Computed values

According to LAK on r2SCAN geometries, an O atom (of a hydroxyl; neighbours Ga at 1.93 Å (which has 4 O), Ga at 2.05 Å (5 O), In at 2.57 Å (5 O); H at 0.982 Å; 0.98 Å from the defect) at interstitial H (charge +1; as a hydroxyl; nearest metals Ga at 2.3 Å, Ga at 2.5 Å, In at 3.2 Å, Ga at 3.4 Å and In at 3.5 Å) in amorphous InGaZnO4 (cooled at 270 K/ps) (remark: such values missed their lab check; a learned potential made the glass; includes a lasting rearrangement of the glass; the sign means little, as η is near 1) has an electric quadrupole coupling constant C_Q of the O-17 nucleus of -5.56 MHz and an electric-field-gradient (EFG) asymmetry η of 0.94.